Calculated properties

Q: What does LAK give for KNaCd2BiAs in Imm2 (remark: doubtful: it includes the strain energy of another functional's geometry)?
A: The energy of mixing from KNaCd2Bi2 and KNaCd2As2 in the P4mm structure is 19.89 meV/atom.